First-principles data

r²SCAN+rVV10 on r²SCAN geometries predicts that one impact of a neutral 25 eV Ar atom on fluorinated monoclinic HfO2(-111), with 18.3 F per nm², after adding 3.1 HF per nm² (θi = 0°, b = 1.60 Å from F at −2.5 Å and 0.76 Å from F at −3.6 Å relative to the top, T_slab = 0 K) (remark: not checked against measurements; one trajectory, not a mean; too near zero to tell its sign) has a ΔE from the pre-impact slab and free projectile to the relaxed slab and everything that left it, at rest of 0.10 eV.